compound & theory & remark & substitutional bismuth energy relative to the most stable bismuth state there [eV] & energy of the Bi_Ir–v_Ir pair above the most favourable Bi configuration there [eV] & energy of the Bi interstitial/interstitialcy relative to the lowest-energy Bi configuration there [eV] \\
\hline
grain boundary diffusion of Bi along the Σ5 (210)[001] symmetric tilt grain boundary in fcc Ir & DFT-r2SCAN & this method missed its lab check & 0.41 & 0.00 & 2.23 \\